Simulation summary

According to r2SCAN, Sn4P3O12 [P6_3] has an electric field gradient V_zz at P of 1.62 ×10²¹ V/m² and a (V_xx − V_yy)/V_zz at the P site of 0.91.